monoclinic ordered In₀.₆₂₅Al₀.₃₇₅N (space group No. 6), O_N (site 1 of 6), substituted fraction x = 1/16
functional: HSE06
substitution energy: -1.8 eV

orthorhombic CaIn₂O₄ (calcium indate) (space group No. 63), N_O (next to 2 Ca and 3 In), substituted fraction x = 1/16
functional: SevenNet-0 (machine-learned potential)
substitution energy: 4.5 eV

CaNi4Si6 (space group I-42m), Zn substituting for Si (8-fold site), 1 in 18
functional: r2SCAN+SOC
remark: doubtful: it includes the strain energy of another functional's geometry
substitution energy: -0.4 eV

layered lithium niobite, As_O, substituted fraction x = 1/16
functional: HSE06
remark: doubtful: it includes the strain energy of another functional's geometry
substitution energy: 7.2 eV

Zr2BrCl5 (space group Amm2), S substituting for Br, 1 in 4
functional: vdW-DF-cx
remark: doubtful: it includes the strain energy of another functional's geometry
substitution energy: -0.1 eV

tetragonal CuSTl (space group No. 129), Pd_Cu, substituted fraction x = 1/8
functional: r²SCAN
remark: doubtful: it includes the strain energy of another functional's geometry
substitution energy: 0.2 eV

monoclinic AgMoZr₆ (space group No. 12), Re_Mo, substituted fraction x = 1/4
functional: PBEsol
substitution energy: -0.5 eV

PbSnSSe (space group P21/m), Br substituting for Se, 1 in 8
functional: PBEsol
substitution energy: 0.0 eV

hexagonal Pt₂ScSn (space group No. 194), Ga_Sn, substituted fraction x = 1/8
functional: r²SCAN
substitution energy: -0.3 eV

SrAgCu2Sb2 (space group P-3m1), K substituting for Sr, 1 in 4
functional: SG4
substitution energy: 1.5 eV

V4AlS8 (space group F-43m), Se substituting for S (4-fold site), 1 in 16
functional: BLYP
remark: doubtful: it includes the strain energy of another functional's geometry
substitution energy: -0.5 eV

orthorhombic HgO₆PdRh₂ (space group No. 65), P_O (2-fold site), substituted fraction x = 1/18
functional: MACE-MPA-0 (machine-learned potential)
substitution energy: 1.8 eV